Simulation summary

Janus SnSeS [P3m1], N incorporated on the S sublattice by HSE06 hybrid DFT => (-/0) defect level above the top of the valence band 1.00 eV, (-/0) defect level below the bottom of the conduction band 0.62 eV
V2O3(SeO3)2 [P21/c], interstitial O by r²SCAN+rVV10 with HSE06 band edges => (3+/4+) defect level above the top of the valence band 0.02 eV, (3+/4+) defect level below the bottom of the conduction band 3.28 eV
Li₂GeF₆ [P4₂/mnm], S incorporated on the F sublattice, site 8j at 0.31 0.31 0.35 by r²SCAN with HSE06 band edges (remark: further charges may be stable) => (2+/3+) defect level above the top of the valence band 2.12 eV, (2+/3+) defect level below the bottom of the conduction band 6.70 eV, (+/2+) defect level above the top of the valence band 3.11 eV, (+/2+) defect level below the bottom of the conduction band 5.70 eV, (0/+) defect level above the top of the valence band 3.37 eV, (0/+) defect level below the bottom of the conduction band 5.44 eV
skippenite (Bi2TeSe2) [R-3m], Pb on Bi's site by HSE06 hybrid DFT => (-/0) defect level above the top of the valence band 0.00 eV, (-/0) defect level below the bottom of the conduction band 1.19 eV
SiSeS [C2/m], H interstitial by HSE06 hybrid DFT => (-/+) defect level above the top of the valence band 1.85 eV, (-/+) defect level below the bottom of the conduction band 1.29 eV
Ge₄Se₃S [P1̄], F incorporated on the Se sublattice, site 2i at 0.3 0.81 0.85 by HSE06 hybrid DFT => (-/+) defect level above the top of the valence band 1.12 eV, (-/+) defect level below the bottom of the conduction band 0.34 eV
YIn₃S₆ (yttrium indium sulfide) [P2₁/m], In on the S site, site 2e at 0.1 0.25 0.45 by r²SCAN with HSE06 band edges (remark: further charges may be stable; From another starting structure this defect rearranged the whole cell, so a lower form exists, its energies are upper limits, and its levels may be wrong) => (-/0) defect level above the top of the valence band 1.72 eV, (-/0) defect level below the bottom of the conduction band 0.25 eV
KS₂O₃ [Cc], H interstitial by HSE06 hybrid DFT => (0/+) defect level above the top of the valence band 2.43 eV, (0/+) defect level below the bottom of the conduction band 2.69 eV, (-/0) defect level above the top of the valence band 2.58 eV, (-/0) defect level below the bottom of the conduction band 2.54 eV